## α-AlF₃, magnesium at the aluminum position
HSE06 results
remark: a lower state may be missing; a further charge may be stable; not checked against measurements
lowest stable net charge: -1 e

## α-cristobalite SiO2(101) with 4.9 single silanols per nm², etch step (*O)3HfF + HF(g) → (*O)2HfF2···*OH (HF adding across the Hf-O back bond; Hf in place of the reacting Si atom), 1.63 nm² cell
r2SCAN+rVV10 results
calculated band gap of the thin slab before the reaction step, including surface states: 6.64 eV
calculated band gap of the thin slab at the transition state, including surface states: 6.63 eV
calculated gap between the highest occupied and lowest unoccupied levels of the thin slab with adsorbed products, including surface states: 6.59 eV

## the gas-phase dissociative ionization e⁻ + ReF4 → ReF3⁺ + F + 2 e⁻
CCSD(T)//ωB97X-D3(BJ) results
remark: not checked against measurements
0 K thermochemical threshold energy: 13.56 eV

## CuAu-ordered GaAlAs2 [P-4m2], C on Ga's site, an ordered alloy
G₀W₀@r2SCAN + r2SCAN relaxation energies results
remark: not converged with the cell's size; not checked against measurements
ε(+/0) − Ev: 1.30 eV
ε(0/-) − Ev: 1.61 eV

## reaction of TiBr₄ with SiHCl₃ to form Ti(SiCl₃)Br₃ and HBr in the gas phase
ωB97X-D3(BJ) results
reaction entropy ΔSr (298 K, 1 bar): -11.0 J/(mol K)
ΔZPE of reaction: -7.8 kJ mol⁻¹

## Zr [P6₃/mmc], La_Zr at the (0001) I2 stacking fault
r2SCAN results
remark: this method missed its lab check
Δγ per 1% of sites (dilute random solution estimate): -9.9 mJ/m²

## monoclinic HfO₂, strontium at the hafnium position, μ_tot(q = +2) = 2 μB, μ_tot(q = +1) = 1 μB, q = +2 in a metastable atomic configuration
HSE06 results
remark: such values missed their lab check
effective phonon energy at charge +2, +2/+1 configuration coordinate: 24 meV
Franck–Condon shift dFC in charge state +1, from the geometry of charge state +2: 1.46 eV
electron–phonon coupling strength (Huang–Rhys factor) in charge state +1, from the geometry of charge state +2: 45
effective phonon energy at charge +1, +2/+1 configuration coordinate: 28 meV
emission linewidth at 0 K for electron capture by the +2 charge state: 0.57 eV

## rhombohedral AlLaO₃, hydrogen–vacancy defect pair (Hᵢ–v_O), charge +1, C2 symmetry, local vibrational mode: the highest of 3
PBEsol at r2SCAN's lattice results
remark: the H fills the vacancy; rough, as the stretch pulls hard on its neighbours
ω_harm (80-site cell, 1 k-point): 1146 1/cm

## PF₃ on Mo(110), in-plane cell area 1.12 nm²
r2SCAN+rVV10//rev-vdW-DF2 results
average chemisorption or physisorption energy per adsorbate at 0.9 per nm², negative if bound: -1.88 eV
average chemisorption or physisorption energy per adsorbate at 1.8 per nm², negative if bound: -1.89 eV
average chemisorption or physisorption energy per adsorbate at 2.7 per nm², negative if bound: -1.92 eV
average chemisorption or physisorption energy per adsorbate at 3.6 per nm², negative if bound: -1.95 eV
average chemisorption or physisorption energy per adsorbate at 4.5 per nm², negative if bound: -1.94 eV
average chemisorption or physisorption energy per adsorbate at 5.3 per nm², negative if bound: -1.85 eV

## HfO₂ (polar orthorhombic Pca2₁) doped with La on 6.25% of the cation sublattice and charge-balanced by vacancies on 1.56% of O sites, (111) film with εxx = εyy = -3% in the film plane, one quasirandom Hf₃₀La₂O₆₃ supercell, monodomain, index 1 for the long axis, index 3 for the polarization direction relative to fluorite
LDA results
remark: not checked against measurements
piezoelectric stress coefficient e33: -2.15 C m⁻²
piezoelectric stress coefficient e31: -0.70 C m⁻²
piezoelectric stress coefficient e32: -1.75 C m⁻²
piezoelectric stress coefficient e15: 0.10 C m⁻²
piezoelectric stress coefficient e24: 0.89 C m⁻²

## body-centered cubic Ta, tungsten on a lattice site
r2SCAN results
remark: the same calculation in PBEsol missed its lab check
relaxation volume ΔV_rel: -2.5 Å3
formation energy sensitivity to equibiaxial tensile strain in the (110) plane, ∂E_form/∂ε: 30 meV/%
dE_f/dε (uniaxial stress ∥ [100], tensile ε > 0): 8 meV/%

## AlH(CH₃)₂Cl* + Ir(CO)₃* → Al(CH₃)₂Cl* + IrH(CO)₃* step on the (110) surface of IrAl with mixed Al/Ir termination
harmonic transition-state theory on rev-vdW-DF2 results
remark: this method missed its lab check on barriers
log10 of the backward rate constant in site⁻¹ s⁻¹ at 300 °C and unit coverages: 7.6

## bcc Mo(110) / Hf-terminated CuAl2-type Hf2Si(110) junction, bottom-up, matched 10:3 in-plane cells, ≤ 1% lattice strain, aligned close-packed directions
LAK + Landauer transport results
remark: the same calculation in r2SCAN missed its lab check on sharp joins of pure metals; an idealized interface; a lower structure may exist
specific resistance: 5.00 fΩ m²
mean probability of electron backscattering into the lower Mo for incidence from that side: 87.5 %
R̄ (incident from the upper Hf₂Si): 48.4 %
areal Landauer conductance: 0.1360 ×10¹⁵ S/m²

## an isolated pair of neutral Mo and Tl atoms, lowest electronic state found, spin-unrestricted
scalar-relativistic r2SCAN results
expectation value of S² at a separation of 0.9 Å: 0.77
expectation value of S² at a separation of 1 Å: 0.77
expectation value of S² at a separation of 1.1 Å: 0.77
expectation value of S² at a separation of 1.2 Å: 0.79
expectation value of S² at a separation of 1.3 Å: 1.04
expectation value of S² at a separation of 1.4 Å: 0.83

## β-Mo₂N(001) surface reaction MoF₂(ad) + H(ad) → MoF(ad) + HF(ad) (Mo/N termination)
harmonic transition-state theory on rev-vdW-DF2 results
remark: this method missed its lab check on barriers
log10 of the forward reaction rate per site in s⁻¹ at unit coverages and 200 °C: -5.2
log10 of the forward reaction rate per site in s⁻¹ at unit coverages and 300 °C: -1.7
log10 of the forward reaction rate per site in s⁻¹ at unit coverages and 400 °C: 0.7
log10 of the backward rate constant in site⁻¹ s⁻¹ at 300 °C and unit coverages: 11.8

## α-Al2O3 [R-3c], Ta on Al's site
HSE06 results
d_min(Ta–O), q = -1: 2.10 angstrom
magnitude of the Ta displacement from its lattice site for defect charge -1: 0.02 angstrom
d_min(Ta–O), q = -2: 2.09 angstrom
magnitude of the Ta displacement from its lattice site for defect charge -2: 0.18 angstrom

## isolated Fe⁰–Co⁰ atom pair, lowest-energy state found, with respect to the isolated atoms
scalar-relativistic LDA results
remark: not checked against measurements
pair potential V(r) at r = 0.6 Å: 569.8 eV
pair potential V(r) at r = 0.7 Å: 308.9 eV
pair potential V(r) at r = 0.8 Å: 175.1 eV
pair potential V(r) at r = 0.9 Å: 99.53 eV
pair potential V(r) at r = 1 Å: 55.15 eV
pair potential V(r) at r = 1.1 Å: 29.59 eV

## amorphous form of HfF₄, reaction Hf(acac)4* → Hf vacancy + Hf(acac)4(g) at a top Hf atom (originally bonded to 6 F), surface area of 1.39 nm² per cell
ωB97M-V//r2SCAN+rVV10 results
remark: not checked against measurements; a state may be metastable; crowded by its periodic images; includes a rearrangement of the surface; one site of one small amorphous model
etch product desorption energy: 3.08 eV

## C vacancy in a stack of amorphous HfO2 between Ti3AlC(001) electrodes, located in the electrode at a distance of 2.0 Å from interface #1, CN = 6 (Ti), areal concentration 7.2×10¹³ cm⁻²
r2SCAN results
remark: one site in one model; far spins add noise; not checked against measurements
formation energy at the electrode's Fermi level (against graphite): 2.51 eV

## TiN(111), with a full layer of O in the places of the next N, after adsorbing 6.5 F per nm², surface area of 0.93 nm² per cell
rev-vdW-DF2//r2SCAN+rVV10 results
remark: a rebuilt layer, which a real surface needn't reach
Φ: 6.49 eV
work function change relative to the unmodified surface: 0.68 eV

## the gas-phase protolysis TiF4 + (CH3)2NNH2 → Ti(CH3N(CH3)NH)F3 + HF
ωB97X-D3(BJ) results
activation entropy at 298 K and 1 bar relative to the separated reactants on the singlet surface: -172.9 J/(mol K)
ZPE contribution to ΔH‡ relative to the separated reactants on the singlet surface: -3.0 kJ mol⁻¹

## surface reaction cyclo[CH(SiCl₃)CHCHCHCH]* → (C5H5)* + SiCl₃* over the Si-terminated (101̄2) plane of NbSi₂
RPBE//rev-vdW-DF2 results
ETS − EIS, with the adsorbed reactant as initial state: 1.84 eV
Ea,app (from the gas-phase reactant): 1.81 eV

## individual Ni atom on the (0001) surface of Ti, non-reacted adsorption configuration
r2SCAN+rVV10 results
remark: this method missed its lab check; the slab's magnetism may be an artefact
adsorption energy relative to the isolated gas-phase atom (positive = exothermic): 4.48 eV

## zinc-blende AlAs, phosphorus at the arsenic position, neutral, defect concentration 1 × 10²⁰ cm⁻³
HSE06 (partly with r2SCAN force constants) + T-matrix and Boltzmann transport results
remark: the same calculation in r2SCAN missed its lab check
lattice thermal conductivity at 300 K with defect scattering from the mass difference only: 66.3 W/mK
lattice thermal conductivity at 300 K with defect scattering from force-constant changes only: 94.6 W/mK